Computed values

TiPd₂O₆ (#162) by r2SCAN0 -> calculated Eg^dir 3.459 eV
B2 CuZr by PET-OMat-S (machine-learned potential) (remark: without LO-TO splitting) -> ω_max(Γ) 156 cm⁻¹
Al4NAs3 (Amm2) by TPSS -> calculated energy gap 0.0 eV
MnAuZn6 (P4/mmm), spins ferromagnetic by vdW-DF-cx (remark: doubtful: it includes the strain energy of another functional's geometry) -> heat of formation -0.1 eV per atom
Sr₂NaO₂I (#166) by DFT-r2SCAN -> conduction-band effective mass 0.56 m_0
Ca₂ZrPt₇P₃ (#119) by DFT-HSE06 -> calculated energy gap 0.0 eV
MgCd2Zn2O5 (P1), -2% biaxial strain in the (001) plane by DFT-HSE06 -> calculated energy gap 1.9 eV
delafossite copper indium oxide (#166), +1.5% [11̄00]/[112̄0] shear strain by HISS -> conduction-band effective mass 0.48 m_0
cesium hexafluoromanganate(IV) (#164), (0001)-plane biaxial strain: +2% by B1WC -> calculated energy gap 5.0 eV
PdAg₂Sn₄ (#12) by DFT-PBEsol (remark: without LO-TO splitting) -> ω_max(Γ) 187 cm⁻¹
magnesium boron nitride (#123), (100)-plane biaxial strain: -0.75% by DFT-PBEsol -> E(ε) − E(0) 1.289 meV per atom, half-trace of the in-plane stress tensor (compression negative) -2.435 GPa
Zr₃AlO (#63) by HSE12 -> V/N 17 Å3/atom
LiNbCoAl (#216) by PBEsol+DMFT -> largest screened d-shell local moment in the paramagnetic phase 0.037 μB, largest unscreened (instantaneous) d-shell local moment 1.761 μB
Al₂Ga₂N₂PAs (#6) by DFT (LDA) -> mean density of states in a window of roughly ±0.4 eV centred on EF 0.093 states/eV per atom
Nb₅W (#123) by DFT-HSE06 -> calculated energy gap 0.0 eV
Ni₃C₂ (#127), under 6 GPa pressure by mBEEF -> V/N 9 Å3/atom
Zn2Si2PSb2As (P1), P1 order with 67% unlike pairs by PET-MAD-S 1.6 (machine-learned potential) -> energy relative to the C2 ordering -21.26 meV per atom
Ta₅Mo₃N₈ (#38) by DFT-r2SCAN -> elastic Debye temperature θD 584.7 K
UCo₄Ga (#216) by DFT-PBEsol -> mean density of states in a window of roughly ±0.2 eV centred on EF 1.229 states/eV per atom
hafnium germanate (#65), (100)-plane biaxial strain: -2.4% by DFT-r2SCAN -> optical absorption threshold at 10 per micron 5.703 eV, reflectance at 589 nm 12.36 %, index of refraction n for 589 nm light 2.084, imaginary refractive index (589 nm) 0.000, index of refraction n for 193 nm light 2.657, imaginary refractive index (193 nm) 0.559
Cs2AgBiBr6 (Fm-3m) by DFT (LDA) -> V/N 34 Å3/atom
Bi₃SbS₃ (#11) by DFT-PBEsol (remark: doubtful) -> conduction-band effective mass 0.26 m_0
MgZr4N5 (Immm) by r2SCAN+SOC (remark: doubtful: it includes the strain energy of another functional's geometry) -> heat of formation -1.8 eV per atom
La₄PdAg₃ (#25), +1.5% equibiaxial strain in (001), other strain components zero by r2SCAN+SOC -> mean density of states in a window of roughly ±0.2 eV centred on EF 0.905 states/eV per atom